First-principles data

When an O atom (bonded to 3 In and 1 Ga; 3.53 Å from the defect) at interstitial H (charge -1; as H on metal; nearest metals In at 1.8 Å, Ga at 2.3 Å, In at 2.9 Å, In at 2.9 Å and In at 3.7 Å) in amorphous In-Ga-Zn oxide (In:Ga:Zn = 10:1:1) is calculated with r2SCAN meta-GGA (remark: not checked against measurements; a learned potential made the glass; usually not the lowest form at this charge; without the cell's charged background, about 0.2 eV higher per unit of positive charge; with the core hole its sign may differ), the initial-state oxygen 1s core-electron binding energy minus its mean value in the film without defects is 0.37 eV and the initial-state oxygen 1s core-electron binding energy minus that of the same atom without the defect is -0.11 eV.
When an O atom (bonded to 2 Ga and 1 Zn; 3.98 Å from the defect) at interstitial H (charge -1; as a hydroxyl; nearest metals Ga at 2.4 Å, Zn at 2.5 Å, Zn at 3.1 Å, Ga at 3.1 Å and Zn at 3.2 Å) in amorphous Ga-Zn oxide (Ga:Zn = 2:1) is calculated with r2SCAN meta-GGA (remark: not checked against measurements; a learned potential made the glass; it may ionize in a larger cell; metals trap two of the electrons; without the cell's charged background, about 0.2 eV higher per unit of positive charge; with the core hole its sign may differ), the initial-state oxygen 1s core-electron binding energy minus its mean value in the film without defects is -0.14 eV and the initial-state oxygen 1s core-electron binding energy minus that of the same atom without the defect is 0.06 eV.
We ran r2SCAN meta-GGA on an O atom (bonded to 1 Ga and 2 Zn; 3.74 Å from the defect) at an O vacancy holding one H (charge +1; as H on metal; the missing O was bonded to 1 Ga and 2 Zn; nearest metals Zn at 1.6 Å, Zn at 1.9 Å, Ga at 2.8 Å, Ga at 3.2 Å and Ga at 3.4 Å) in amorphous gallium zinc oxide with an atomic Ga:Zn ratio of 1:1 (remark: not checked against measurements; a learned potential made the glass; includes a lasting rearrangement of the glass; without the cell's charged background, about 0.2 eV higher per unit of positive charge; with the core hole its sign may differ) and found that its initial-state oxygen 1s core-electron binding energy minus its mean value in the film without defects is 0.09 eV and its initial-state oxygen 1s core-electron binding energy minus that of the same atom without the defect is 0.12 eV.
When an O atom (bonded to 1 In and 3 Zn; 3.17 Å from the defect) at an O vacancy holding one H (charge +1; as H on metal; the missing O was bonded to 3 In and 1 Zn; nearest metals In at 2.0 Å, In at 2.1 Å, Zn at 2.5 Å, In at 2.6 Å and Zn at 3.2 Å) in amorphous mixed oxide of indium, gallium and zinc in the atomic proportions 2:1:3 is calculated with r2SCAN meta-GGA (remark: not checked against measurements; a learned potential made the glass; without the cell's charged background, about 0.2 eV higher per unit of positive charge; with the core hole its sign may differ), the initial-state oxygen 1s core-electron binding energy minus its mean value in the film without defects is -0.01 eV and the initial-state oxygen 1s core-electron binding energy minus that of the same atom without the defect is 0.13 eV.
When an O atom (bonded to 1 In and 2 Zn; 3.59 Å from the defect) at an O vacancy (charge +2; the missing O was bonded to 3 In and 1 Zn; nearest metals Zn at 2.1 Å, In at 2.4 Å, In at 2.5 Å, In at 3.0 Å and Zn at 3.7 Å) in amorphous indium zinc oxide with an atomic In:Zn ratio of 2:1 is calculated with r2SCAN meta-GGA (remark: not checked against measurements; a learned potential made the glass; includes a lasting rearrangement of the glass; without the cell's charged background, about 0.2 eV higher per unit of positive charge; with the core hole its sign may differ), the initial-state oxygen 1s core-electron binding energy minus its mean value in the film without defects is -0.04 eV and the initial-state oxygen 1s core-electron binding energy minus that of the same atom without the defect is -0.09 eV.
We ran r2SCAN meta-GGA on an O atom (bonded to 3 In; 3.09 Å from the defect) at an O vacancy holding one H (charge -1; as H on metal; the missing O was bonded to 2 In, 1 Ga and 1 Zn; nearest metals Zn at 2.0 Å, Ga at 2.1 Å, In at 2.3 Å, In at 2.5 Å and In at 3.2 Å) in amorphous mixed oxide of indium, gallium and zinc in the atomic proportions 3:1:1 (remark: not checked against measurements; a learned potential made the glass; it may ionize in a larger cell; metals trap two of the electrons, and in HSE06 such forms are almost never as stable as charge +1; without the cell's charged background, about 0.2 eV higher per unit of positive charge; with the core hole its sign may differ) and found that its initial-state oxygen 1s core-electron binding energy minus its mean value in the film without defects is -0.19 eV and its initial-state oxygen 1s core-electron binding energy minus that of the same atom without the defect is 0.01 eV.
We ran r2SCAN meta-GGA on an O atom (bonded to 1 Ga and 3 Zn; 3.15 Å from the defect) at an O vacancy with one H 2.5 Å away (charge -1; as H on metal; the missing O was bonded to 1 Ga and 3 Zn; the metals nearest to the vacant site are Ga at 1.6 Å, Zn at 1.6 Å, Zn at 1.7 Å, Zn at 2.5 Å and Ga at 3.2 Å) in amorphous gallium zinc oxide with an atomic Ga:Zn ratio of 1:5 (remark: not checked against measurements; a learned potential made the glass; metals trap two of the electrons, and in HSE06 such forms are almost never as stable as charge +1; without the cell's charged background, about 0.2 eV higher per unit of positive charge; with the core hole its sign may differ) and found that its initial-state oxygen 1s core-electron binding energy minus its mean value in the film without defects is 0.14 eV and its initial-state oxygen 1s core-electron binding energy minus that of the same atom without the defect is -0.16 eV.
We ran r2SCAN meta-GGA on an O atom (bonded to 1 In and 2 Zn; 3.46 Å from the defect) at an O vacancy holding two H (charge +2; as one H on metal and a hydroxyl; the missing O was bonded to 1 In, 1 Ga and 2 Zn; nearest metals Zn at 2.0 Å, Zn at 2.0 Å, In at 2.2 Å, Ga at 2.4 Å and Zn at 3.4 Å) in amorphous mixed oxide of indium, gallium and zinc in the atomic proportions 1:1:2 (remark: not checked against measurements; a learned potential made the glass; without the cell's charged background, about 0.2 eV higher per unit of positive charge; with the core hole its sign may differ) and found that its initial-state oxygen 1s core-electron binding energy minus its mean value in the film without defects is -0.57 eV and its initial-state oxygen 1s core-electron binding energy minus that of the same atom without the defect is 0.11 eV.
We ran r2SCAN meta-GGA on an O atom (bonded to 1 In and 3 Zn; 2.95 Å from the defect) at an O vacancy holding one H (charge -1; as H on metal; the missing O was bonded to 1 Ga and 2 Zn; nearest metals Ga at 1.6 Å, Zn at 1.7 Å, Zn at 2.3 Å, Zn at 3.1 Å and Zn at 3.2 Å) in amorphous In-Ga-Zn oxide (In:Ga:Zn = 1:1:4) (remark: not checked against measurements; a learned potential made the glass; metals trap two of the electrons, and in HSE06 such forms are almost never as stable as charge +1; without the cell's charged background, about 0.2 eV higher per unit of positive charge; with the core hole its sign may differ) and found that its initial-state oxygen 1s core-electron binding energy minus its mean value in the film without defects is 0.28 eV and its initial-state oxygen 1s core-electron binding energy minus that of the same atom without the defect is -0.01 eV.
When an O atom (bonded to 1 In, 1 Ga and 1 Zn; 3.60 Å from the defect) at an O vacancy (charge +2; the missing O was bonded to 2 In and 1 Ga; nearest metals Ga at 2.0 Å, In at 2.4 Å, In at 2.4 Å, Zn at 3.1 Å and Ga at 3.3 Å) in amorphous mixed oxide of indium, gallium and zinc in the atomic proportions 2:1:2 is calculated with r2SCAN meta-GGA (remark: not checked against measurements; a learned potential made the glass; without the cell's charged background, about 0.2 eV higher per unit of positive charge; with the core hole its sign may differ), the initial-state oxygen 1s core-electron binding energy minus its mean value in the film without defects is 0.01 eV and the initial-state oxygen 1s core-electron binding energy minus that of the same atom without the defect is 0.28 eV.
We ran r2SCAN meta-GGA on an O atom (bonded to 2 In, 1 Ga and 1 Zn; 3.47 Å from the defect) at an O vacancy holding one H (charge -1; as H on metal; the missing O was bonded to 2 In, 1 Ga and 1 Zn; nearest metals Ga at 1.9 Å, Zn at 2.1 Å, In at 2.2 Å, In at 2.4 Å and In at 3.6 Å) in amorphous mixed oxide of indium, gallium and zinc in the atomic proportions 3:2:1 (remark: not checked against measurements; a learned potential made the glass; it may ionize in a larger cell; metals trap two of the electrons, and in HSE06 such forms are almost never as stable as charge +1; without the cell's charged background, about 0.2 eV higher per unit of positive charge; with the core hole its sign may differ) and found that its initial-state oxygen 1s core-electron binding energy minus its mean value in the film without defects is -0.20 eV and its initial-state oxygen 1s core-electron binding energy minus that of the same atom without the defect is -0.12 eV.
We ran r2SCAN meta-GGA on an O atom (bonded to 1 In and 3 Zn; 2.58 Å from the defect) at an O vacancy holding one H (charge -1; as H on metal; the missing O was bonded to 2 In and 1 Zn; nearest metals In at 1.7 Å, Zn at 1.8 Å, In at 2.6 Å, Zn at 2.8 Å and In at 3.0 Å) in amorphous In-Zn oxide (In:Zn = 1:5) (remark: not checked against measurements; a learned potential made the glass; it may ionize in a larger cell; metals trap two of the electrons, and in HSE06 such forms are almost never as stable as charge +1; without the cell's charged background, about 0.2 eV higher per unit of positive charge; with the core hole its sign may differ) and found that its initial-state oxygen 1s core-electron binding energy minus its mean value in the film without defects is -0.74 eV and its initial-state oxygen 1s core-electron binding energy minus that of the same atom without the defect is -0.10 eV.
When an O atom (bonded to 2 Ga and 1 Zn; 2.10 Å from the defect) at an O vacancy holding two H (charge +2; as one H on metal and a hydroxyl; the missing O was bonded to 2 Ga and 1 Zn; nearest metals Ga at 1.8 Å, Ga at 2.1 Å, Zn at 2.5 Å, Ga at 2.9 Å and Ga at 3.1 Å) in amorphous Ga-Zn oxide (Ga:Zn = 5:1) is calculated with r2SCAN meta-GGA (remark: not checked against measurements; a learned potential made the glass; without the cell's charged background, about 0.2 eV higher per unit of positive charge; with the core hole its sign may differ), the initial-state oxygen 1s core-electron binding energy minus its mean value in the film without defects is 0.16 eV and the initial-state oxygen 1s core-electron binding energy minus that of the same atom without the defect is 0.37 eV.
We ran r2SCAN meta-GGA on an O atom (bonded to 2 In and 1 Zn; 3.66 Å from the defect) at an O vacancy with two H 4.1 and 4.2 Å away (charge 0; as two H on metals; the missing O was bonded to 4 In; the metals nearest to the vacant site are In at 2.3 Å, In at 2.6 Å, In at 2.6 Å, In at 2.8 Å and Zn at 3.0 Å) in amorphous indium zinc oxide with an atomic In:Zn ratio of 1:2 (remark: not checked against measurements; a learned potential made the glass; with the core hole its sign may differ) and found that its initial-state oxygen 1s core-electron binding energy minus its mean value in the film without defects is -0.50 eV and its initial-state oxygen 1s core-electron binding energy minus that of the same atom without the defect is -0.04 eV.
When an O atom (bonded to 3 In and 1 Ga; 3.71 Å from the defect) at interstitial H (charge -1; as a hydroxyl; nearest metals Ga at 2.3 Å, Ga at 2.5 Å, In at 2.5 Å, Ga at 2.9 Å and In at 3.0 Å) in amorphous In-Ga oxide (In:Ga = 1:2) is calculated with r2SCAN meta-GGA (remark: not checked against measurements; a learned potential made the glass; metals trap two of the electrons, and in HSE06 such forms are almost never as stable as charge +1; includes a lasting rearrangement of the glass; without the cell's charged background, about 0.2 eV higher per unit of positive charge; with the core hole its sign may differ), the initial-state oxygen 1s core-electron binding energy minus its mean value in the film without defects is -0.06 eV and the initial-state oxygen 1s core-electron binding energy minus that of the same atom without the defect is 0.16 eV.
When an O atom (bonded to 2 In, 1 Ga and 1 Zn; 3.87 Å from the defect) at interstitial H (charge -1; as H on metal; nearest metals Ga at 1.6 Å, Zn at 2.1 Å, In at 2.8 Å, Zn at 3.0 Å and Zn at 3.2 Å) in amorphous In-Ga-Zn oxide (In:Ga:Zn = 1:2:1) is calculated with r2SCAN meta-GGA (remark: not checked against measurements; a learned potential made the glass; usually not the lowest form at this charge; without the cell's charged background, about 0.2 eV higher per unit of positive charge; with the core hole its sign may differ), the initial-state oxygen 1s core-electron binding energy minus its mean value in the film without defects is 0.14 eV and the initial-state oxygen 1s core-electron binding energy minus that of the same atom without the defect is -0.05 eV.